Simulation summary

| Formula | Symmetry | Theory | Remark | Result |
|---|---|---|---|---|
| CsLaTe2 | R3m | SevenNet-0 (machine-learned potential) | - | elastic stiffness coefficient c44 5.83 GPa; ν (Hill average) 0.330; polycrystalline longitudinal sound velocity 2.402 km s⁻¹; v_t (polycrystal) 1.210 km s⁻¹; Debye temperature from elastic wave velocities 113.9 K |
| CaMgTe2O8 | P-3m1 | GGA-PBEsol | - | elastic stiffness coefficient c44 4.39 GPa; largest normal-mode wavenumber at the simulation cell's Brillouin-zone center 849.3 1/cm; ν (Hill average) 0.424; polycrystalline longitudinal sound velocity 4.580 km s⁻¹; v_t (polycrystal) 1.667 km s⁻¹; Debye temperature from elastic wave velocities 226.8 K |
| YRu4P2 | P4_2/mnm | PET-MAD-S 1.6 (machine-learned potential) | - | elastic stiffness coefficient c44 36.46 GPa; ν (Hill average) 0.364; polycrystalline longitudinal sound velocity 5.423 km s⁻¹; v_t (polycrystal) 2.506 km s⁻¹; Debye temperature from elastic wave velocities 341.1 K |
| Ta8CoNi3Al12 | R-3m | EAM (force field) | doubtful: it relaxed to a cell whose proportions differ from the given one's by over 8% | elastic stiffness coefficient c44 33.85 GPa; largest normal-mode wavenumber at the simulation cell's Brillouin-zone center 452.0 1/cm; Ta2NiAl3–Ta2CoAl3 mixing energy (R-3m endmembers as reference) -0.009 meV atom⁻¹; ν (Hill average) 0.367; polycrystalline longitudinal sound velocity 4.454 km s⁻¹; v_t (polycrystal) 2.042 km s⁻¹ |
| KBaSb | P6_3/mmc | PET-OMAD-S (machine-learned potential) | - | elastic stiffness coefficient c44 20.61 GPa; ν (Hill average) 0.229; polycrystalline longitudinal sound velocity 3.162 km s⁻¹; v_t (polycrystal) 1.873 km s⁻¹; Debye temperature from elastic wave velocities 184.6 K |
| Pt5Al | P4/mmm | PET-OMat-S (machine-learned potential) | - | elastic stiffness coefficient c44 78.94 GPa; ν (Hill average) 0.365; polycrystalline longitudinal sound velocity 4.112 km s⁻¹; v_t (polycrystal) 1.895 km s⁻¹; Debye temperature from elastic wave velocities 256.4 K |
| Fe5PtPd4 | P4/mmm | PET-OMat-S (machine-learned potential) | - | elastic stiffness coefficient c44 99.37 GPa; ν (Hill average) 0.278; polycrystalline longitudinal sound velocity 4.830 km s⁻¹; v_t (polycrystal) 2.680 km s⁻¹; Debye temperature from elastic wave velocities 370.2 K |
| RuNi2Al3 | P4/mmm | PET-OMat-S (machine-learned potential) | - | elastic stiffness coefficient c44 106.0 GPa; ν (Hill average) 0.271; polycrystalline longitudinal sound velocity 6.604 km s⁻¹; v_t (polycrystal) 3.701 km s⁻¹; Debye temperature from elastic wave velocities 527.1 K |
| La8Zn | I4/mmm | MACE-MPA-0 (machine-learned potential) | - | elastic stiffness coefficient c44 24.47 GPa; ν (Hill average) 0.249; polycrystalline longitudinal sound velocity 2.748 km s⁻¹; v_t (polycrystal) 1.588 km s⁻¹; Debye temperature from elastic wave velocities 162.4 K |
| Cs3Au2Br | P4/mmm | PET-OMat-S (machine-learned potential) | - | elastic stiffness coefficient c44 5.65 GPa; ν (Hill average) 0.241; polycrystalline longitudinal sound velocity 1.855 km s⁻¹; v_t (polycrystal) 1.083 km s⁻¹; Debye temperature from elastic wave velocities 102.8 K |
| Cu4C4N4Se3S | R3m | PET-OMat-S (machine-learned potential) | - | elastic stiffness coefficient c44 10.39 GPa; largest normal-mode wavenumber at the simulation cell's Brillouin-zone center 2178 1/cm; CuCNS–CuCNSe mixing energy (R3m endmembers as reference) 1.469 meV atom⁻¹; ν (Hill average) 0.329; polycrystalline longitudinal sound velocity 4.418 km s⁻¹; v_t (polycrystal) 2.230 km s⁻¹ |
| MgLaAu2Zn2 | P-3m1 | MACE-MPA-0 (machine-learned potential) | - | elastic stiffness coefficient c44 21.40 GPa; ν (Hill average) 0.334; polycrystalline longitudinal sound velocity 3.363 km s⁻¹; v_t (polycrystal) 1.680 km s⁻¹; Debye temperature from elastic wave velocities 203.4 K |
| Sc2Co3In | P63/mmc | PET-OMat-S (machine-learned potential) | - | elastic stiffness coefficient c44 12.95 GPa; largest normal-mode wavenumber at the simulation cell's Brillouin-zone center 291.0 1/cm; ν (Hill average) 0.382; polycrystalline longitudinal sound velocity 4.738 km s⁻¹; v_t (polycrystal) 2.068 km s⁻¹; Debye temperature from elastic wave velocities 278.0 K |
| CsSrCaO6I | R3 | r²SCAN | - | elastic stiffness coefficient c44 27.40 GPa; CsSr2O6I–CsCa2O6I mixing energy (R3 endmembers as reference) -9.226 meV atom⁻¹; ν (Hill average) 0.329; polycrystalline longitudinal sound velocity 4.826 km s⁻¹; v_t (polycrystal) 2.437 km s⁻¹; Debye temperature from elastic wave velocities 315.5 K |
| Cs3Rb2CuSb2 | R-3m | BLYP | - | elastic stiffness coefficient c44 3.81 GPa; ν (Hill average) 0.307; polycrystalline longitudinal sound velocity 2.253 km s⁻¹; v_t (polycrystal) 1.188 km s⁻¹; Debye temperature from elastic wave velocities 110.0 K |
| Co2Pt3Cu3 | R3m | MACE-MPA-0 (machine-learned potential) | - | elastic stiffness coefficient c44 44.53 GPa; ν (Hill average) 0.343 |
| Pd2NiGe4 | R-3m | PET-OMat-S (machine-learned potential) | - | elastic stiffness coefficient c44 40.00 GPa; ν (Hill average) 0.382; polycrystalline longitudinal sound velocity 4.225 km s⁻¹; v_t (polycrystal) 1.849 km s⁻¹; Debye temperature from elastic wave velocities 241.9 K |
| ScPO3 | R3m | HSE | - | elastic stiffness coefficient c44 22.24 GPa; ν (Hill average) 0.370; polycrystalline longitudinal sound velocity 6.788 km s⁻¹; v_t (polycrystal) 3.082 km s⁻¹; Debye temperature from elastic wave velocities 426.4 K |
| RhPt4Pd7 | P-3m1 | PET-OMat-S (machine-learned potential) | - | elastic stiffness coefficient c44 37.73 GPa; ν (Hill average) 0.380 |
| Pt2AgB | R3m | GGA-PBEsol | - | elastic stiffness coefficient c44 51.53 GPa |
| RuCoAl2 | Cmmm | PET-OMat-S (machine-learned potential) | - | elastic stiffness coefficient c44 120.9 GPa; ν (Hill average) 0.262; polycrystalline longitudinal sound velocity 6.715 km s⁻¹; v_t (polycrystal) 3.813 km s⁻¹; Debye temperature from elastic wave velocities 541.6 K |
| Pt2Cu3Al2 | R3m | PET-OMAD-S (machine-learned potential) | - | elastic stiffness coefficient c44 53.51 GPa; ν (Hill average) 0.328; polycrystalline longitudinal sound velocity 4.669 km s⁻¹; v_t (polycrystal) 2.365 km s⁻¹; Debye temperature from elastic wave velocities 331.4 K |
| ZrNb2CN2 | P-3m1 | PET-OMat-S (machine-learned potential) | - | elastic stiffness coefficient c44 149.3 GPa; ν (Hill average) 0.292; polycrystalline longitudinal sound velocity 7.298 km s⁻¹; v_t (polycrystal) 3.956 km s⁻¹; Debye temperature from elastic wave velocities 581.1 K |
| Ti3MoNi2 | P4/mmm | PET-OMat-S (machine-learned potential) | - | elastic stiffness coefficient c44 36.71 GPa; ν (Hill average) 0.367; polycrystalline longitudinal sound velocity 5.589 km s⁻¹; v_t (polycrystal) 2.560 km s⁻¹; Debye temperature from elastic wave velocities 353.2 K |